Crystal	Space group	Functional	Result
Ba2Cd2O2SeS	P3m1	r2SCAN+rVV10	average atomic basin volume of barium from Bader analysis 26.5 Å^3; average atomic basin volume of cadmium from Bader analysis 20.6 Å^3; average atomic basin volume of oxygen from Bader analysis 18.1 Å^3; average atomic basin volume of selenium from Bader analysis 33.4 Å^3; average atomic basin volume of sulfur from Bader analysis 30.0 Å^3
ordered Cs0.5Li0.5ZnCl3	C2/c	r2SCAN+rVV10	average atomic basin volume of cesium from Bader analysis 36.8 Å^3; average atomic basin volume of lithium from Bader analysis 3.7 Å^3; average atomic basin volume of zinc from Bader analysis 12.7 Å^3; average atomic basin volume of chlorine from Bader analysis 33.0 Å^3